Computed values

rutile tin dioxide, Ni substituting for Sn (NiSn), neutral charge state by PBEsol (partly with r2SCAN force constants) + T-matrix (remark: not checked against measurements) -> lowest resonance frequency in phonon scattering from the phase shifts, including broad resonances 4.2 THz